crystal; system; method; remark; result
bare bixbyite In2O3(111); "surface In atom (bonded to 5 O, and to F of the adsorbate; 0.8 Å below the adsorbate-free surface's top heavy atom; one of 2 alike) beside reacted F2 (split into 2 × F (on In)), coverage 0.56 per nm²"; r2SCAN+rVV10; other products may be lower; "shortest bond length In-O 2.12 Å; longest bond length In-O 2.25 Å; bond length In-F (to the adsorbate) 2.38 Å"
surface-hydroxylated (0001) α-Al₂O₃ (areal density of bridging OH = 15.3 nm⁻²); In atom (bonded to 6 O, and to O of the surface) of intact adsorbed In(acac)3, surface coverage 0.73 nm⁻²; r2SCAN+rVV10; -; "shortest bond length In-O 2.14 Å; longest bond length In-O 2.36 Å; bond length In-O (to the surface) 2.22 Å; height above the adsorbate-free surface's top heavy atom 2.4 Å"